DFT results

- Au4AgSn3 in Pmm2, -2% uniaxial strain along [001]: HSE computed bandgap 0.00 eV
- AgGaSeTe in I212121: r²SCAN elastic Debye temperature θD 188.6 K
- La1 O6 Sc3 in No. 146: r2SCAN+D3(BJ)-ATM frequency of the lowest Γ-point optical mode (negative values denote imaginary frequencies) 115.3 cm⁻¹, average ε∞ 4.488, orientationally averaged refractive index in the long-wavelength limit 2.119, Δn (ne − no) -0.079
- BaMg2AgAu in I4mm: HSE ΔEf -0.40 eV per atom
- As2 Si1 Sr1 in No. 122: r²SCAN atomic volume 25.5 Å³/atom
- Br1 Lu1 Mo1 O4 in No. 2, [001] axis strained uniaxially by +1.6%: GGA-PBEsol (remark: without LO-TO splitting) highest-frequency Γ mode without LO–TO splitting 942 cm⁻¹
- Co2 Si6 W1 in No. 21: SevenNet-0 (machine-learned potential) ΔEf -0.17 eV per atom
- C1 Hf1 Mo1 N1 in No. 174: BEEF-vdW atomic volume 12.1 Å³/atom
- ordered HgS0.25Se0.25Te0.5 in No. 160: PET-OMat-S (machine-learned potential) GH 13.54 GPa, Hill-averaged Young's modulus 36.15 GPa, elastic constant C11 58.31 GPa, elastic constant C12 26.16 GPa, elastic constant C13 23.33 GPa, elastic constant C33 65.47 GPa
- Lu1 O6 P1 Sr2 in No. 225, starting from the Fm-3m structure: GGA-PBEsol static dielectric constant κ 20.8
- Sc3Pd2Ru in P4/mmm: r²SCAN electronic DOS in a window of about ±0.2 eV centered on the Fermi energy 0.518 states/eV per atom, isotropically averaged Drude plasma energy 5.201 eV, ab-plane unscreened plasma frequency 4.626 eV, unscreened plasma frequency along c 6.194 eV, product of resistivity and electron mean free path, averaged over directions 11.10 10⁻¹⁶ Ω m², in-plane ρ0 × λ (⊥ c) 14.13 10⁻¹⁶ Ω m²
- Be2PN3 in Cmc21, at 2.5 GPa: HSE06+BSE real part of the complex refractive index at 589 nm with excitonic effects 2.148
- LT-TiPtGe, (001)-plane biaxial strain: -1.6%: GGA-PBEsol atomic volume 17.0 Å³/atom
- Ge2 O8 Ta1 Y1 in No. 119: GGA-PBEsol elastic Debye temperature θD 531.2 K
- Li7 Zn1 in No. 225: PBEsol+SOC electronic DOS in a window of about ±0.2 eV centered on the Fermi energy 0.486 states/eV per atom
- TiTaAgAl in Pmmm: PET-MAD-S 1.6 (machine-learned potential) atomic volume 16.5 Å³/atom
- Ga1 Hf1 Rh1 Ru1 in No. 216, (001)-plane biaxial strain: +3%: r²SCAN frequency of the lowest Γ-point optical mode (negative values denote imaginary frequencies) 152.5 cm⁻¹
- F6 Pb1 Zn1 in No. 148: r2SCAN+SOC ΔEf -2.25 eV per atom
- Ag2 Al2 La1 in No. 139: SCAN+rVV10 ΔEf -0.45 eV per atom
- Br1 F3 Pd1 Rb1 Tl1 in No. 6: SevenNet-l3i5 (machine-learned potential) atomic volume 24.4 Å³/atom
- Au1 Nb2 in No. 129: r2SCAN+SOC atomic volume 17.8 Å³/atom
- H2 Sr2 Te1 in No. 139: r²SCAN computed bandgap 2.06 eV
- ordered InP0.5As0.5 in No. 156: HSE computed minimum direct band gap 0.839 eV
- Br1 Cd1 H1 O1 in No. 186: HSE computed bandgap 2.84 eV
- Ag5 Sn1 in No. 189, (0001)-plane biaxial strain: +1%: r2SCAN+D3(BJ) electronic DOS in a window of about ±0.2 eV centered on the Fermi energy 0.310 states/eV per atom, mean in-plane stress σ∥ (positive = tensile) 1.742 GPa
- Au3 Nb1 Se3 Te1 in No. 160: MGGAC orientationally averaged effective hole mass (harmonic average) 0.457 m_0
- ordered Rb0.5Na0.5IO3 in No. 6: r²SCAN frequency of the lowest Γ-point optical mode (negative values denote imaginary frequencies) -55.89 cm⁻¹, average ε∞ 3.207, orientationally averaged refractive index in the long-wavelength limit 1.791
- B1 Si2 Ti6 in No. 189: HSE computed bandgap 0.00 eV
- Bi1 Cd1 Cl6 Cs1 in No. 149, at the lattice parameters of TlCdBiCl6: HSE (remark: without LO-TO splitting) highest-frequency Γ mode without LO–TO splitting 260 cm⁻¹
- MgY3C in Pm-3m, +3% uniaxial strain along [110]: SevenNet-0 (machine-learned potential) (remark: without LO-TO splitting) highest-frequency Γ mode without LO–TO splitting 343 cm⁻¹
- In2 Pd3 W1 in No. 123: r²SCAN ΔEf -0.22 eV per atom
- B2PN in P-4m2: GFN1-xTB (tight binding) bulk modulus K 235 GPa